Compound & System & Method & Remark & q(E$_{F}$ = E$_{VBM}$), a-InGa$_{3}$Zn$_{2}$O$_{8}$ [e] & Defect charge state with the Fermi level at the conduction band edge of amorphous InGa$_{3}$Zn$_{2}$O$_{8}$ [e] \\
\hline
oxygen vacancy near the a-HfO$_{2}$/a-InGa$_{3}$Zn$_{2}$O$_{8}$ interface & at a depth of 6.3 Å in amorphous InGa$_{3}$Zn$_{2}$O$_{8}$ from interface 1, with 2 Ga and 1 In nearest neighbors & r²SCAN & one site in one model; shallow levels aren't counted; a nearby site is lower; a lower state of another sort isn't counted; a lower structure may be missing & 2 & 0.00 \\
V_O complex with 2 N replacing 2 neighboring O, near the a-Al$_{2}$O$_{3}$/a-InGa$_{3}$Zn$_{2}$O$_{8}$ interface & a-InGa$_{3}$Zn$_{2}$O$_{8}$ side of interface 1, d = 0.3 Å & HISS & one site in one model; shallow levels aren't counted; the defect moves or rebonds away from this site; includes a wider rearrangement of the stack & 4 & 0.00 \\